BeF2 (P4122) / r2SCAN / net moment: 0.00 μB per atom
Mn2O3(OH) (Pmn21) / r2SCAN+rVV10 / net moment: 0.05 μB per atom
Ni3Be (P4/mmm) / r2SCAN (remark: the magnetic order is undecided) / net moment: 0.00 μB per atom
Fe3Sb (P63/mmc, #194) / r2SCAN / net moment: 2.04 μB per atom
Sc5OsTl3 (P63/mcm, #193) / r2SCAN / net moment: 0.00 μB per atom
SrCa2BiN (P4/mmm, #123) / r2SCAN / net moment: 0.00 μB per atom
CrV5O10 (P-1) / r2SCAN+U / net moment: 0.69 μB per atom
Ni5O4(AsO4)2 (C2) / r2SCAN+U / net moment: 0.11 μB per atom
HfRhSi (Pnma, #62) / PBE / net moment: 0.00 μB per atom
Co3Pd (P63/mmc, #194) / r2SCAN / net moment: 1.50 μB per atom
AgBrF5 (P4/m) / r2SCAN+rVV10 / net moment: 0.00 μB per atom
KCr2O4 (P21/m, #11) / r2SCAN+U (remark: the magnetic order is undecided) / net moment: 0.71 μB per atom
Mn4Rh5Sb (C2/m, #12) / r2SCAN+rVV10 / net moment: 1.81 μB per atom
LuPaO4 (Pmmn, #59) / r2SCAN / net moment: 0.00 μB per atom
AgFe2OCl5 (Cm, #8) / r2SCAN+U+rVV10 / net moment: 0.00 μB per atom
KNaCuAs (Pmma, #51) / PBEsol / net moment: 0.00 μB per atom